Simulation summary

GGA-PBE run on LiNa2N3O6 (Imm2) (remark: doubtful: the cell and its end members may not have kept one structure) finished: energy of mixing from NaNO2 and LiNO2 in the Imm2 structure = 10.62 meV/atom